- PaGeMoO6 [P-31c]: r2SCAN+U nearest-neighbour bond length d(Ge–O) 1.91 angstrom, nearest-neighbour bond length d(Mo–O) 2.17 angstrom, nearest-neighbour bond length d(Pa–O) 2.18 angstrom
- La6RuIr2Cl3 [C2/m]: r2SCAN+rVV10 nearest-neighbour bond length d(La–Ru) 2.80 angstrom, nearest-neighbour bond length d(La–Ir) 2.84 angstrom, nearest-neighbour bond length d(La–Cl) 3.20 angstrom
- Tm2FeC4 [Ibam]: r2SCAN first-neighbor distance r(C–C) 1.37 angstrom, nearest-neighbour bond length d(Fe–C) 1.90 angstrom, nearest-neighbour bond length d(Tm–C) 2.34 angstrom
- Hf4CoSi [I422]: r2SCAN nearest-neighbour bond length d(Co–Si) 2.67 angstrom, nearest-neighbour bond length d(Hf–Co) 2.75 angstrom
- VNi6Ga [P4/mmm]: r2SCAN first-neighbor distance r(Ni–Ni) 2.46 angstrom, nearest-neighbour bond length d(V–Ni) 2.46 angstrom, nearest-neighbour bond length d(Ni–Ga) 2.49 angstrom
- Mg2PdAgAu4 [P4/mmm]: r2SCAN nearest-neighbour bond length d(Mg–Au) 2.86 angstrom, nearest-neighbour bond length d(Pd–Au) 2.86 angstrom, nearest-neighbour bond length d(Mg–Ag) 2.88 angstrom
- La3Cu4Sn2Ge2 [Immm]: r2SCAN first-neighbor distance r(Cu–Cu) 2.49 angstrom, nearest-neighbour bond length d(Cu–Ge) 2.51 angstrom, nearest-neighbour bond length d(Cu–Sn) 2.75 angstrom, nearest-neighbour bond length d(La–Ge) 3.13 angstrom, nearest-neighbour bond length d(La–Cu) 3.17 angstrom
- Pd7S4 [P21212]: r2SCAN nearest-neighbour bond length d(Pd–S) 2.29 angstrom
- Cs2NpB2O7 [C2/c]: r2SCAN nearest-neighbour bond length d(B–O) 1.35 angstrom, nearest-neighbour bond length d(Np–O) 1.82 angstrom, nearest-neighbour bond length d(Cs–O) 3.00 angstrom
- C7H10O6 [P21]: r2SCAN+rVV10 nearest-neighbour bond length d(H–O) 0.98 angstrom, nearest-neighbour bond length d(C–H) 1.09 angstrom, nearest-neighbour bond length d(C–O) 1.21 angstrom
- RbCe2CuTe4 [Cmcm]: r2SCAN+rVV10 nearest-neighbour bond length d(Cu–Te) 2.64 angstrom, nearest-neighbour bond length d(Ce–Te) 3.11 angstrom, nearest-neighbour bond length d(Rb–Te) 3.56 angstrom
- FeRhAl2 [I4/mmm]: r2SCAN nearest-neighbour bond length d(Fe–Al) 2.57 angstrom, nearest-neighbour bond length d(Rh–Al) 2.57 angstrom
- HgAlSeBr [P3m1]: r2SCAN+rVV10 nearest-neighbour bond length d(Al–Br) 2.24 angstrom, nearest-neighbour bond length d(Al–Se) 2.43 angstrom, nearest-neighbour bond length d(Hg–Br) 3.68 angstrom
- Sr2Pd3Cu [R-3m]: r2SCAN nearest-neighbour bond length d(Pd–Cu) 2.69 angstrom, nearest-neighbour bond length d(Sr–Pd) 3.12 angstrom
- Zr2CrPt9 [P4/mmm]: r2SCAN nearest-neighbour bond length d(Cr–Pt) 2.79 angstrom, first-neighbor distance r(Pt–Pt) 2.79 angstrom, nearest-neighbour bond length d(Zr–Pt) 2.80 angstrom
- Y6Rh2Ag [Immm]: r2SCAN first-neighbor distance r(Rh–Rh) 2.64 angstrom, nearest-neighbour bond length d(Y–Rh) 2.71 angstrom, nearest-neighbour bond length d(Y–Ag) 3.07 angstrom